an N dangling bond (backed by two Si and one Ga) with added H near the interface of Si3N4 on the polar faces of GaN, 1.4 Å into the amorphous Si3N4 from interface 1, the Ga face, (0001), of GaN against Si3N4; HISS (remark: one site in one model; shallow levels aren't counted; a lower structure may be missing; a form with H as a separate proton is probably lower); stable charge across the gap of GaN: 0.00 e
an O vacancy with added F near the interface of Al2O3 on GaN(0001), 2.7 Å into the amorphous Al2O3 from interface 1, the Ga face, (0001), of GaN against Al2O3; r2SCAN meta-GGA (remark: one site in one model; shallow levels aren't counted); stable charge across the gap of GaN: 1 e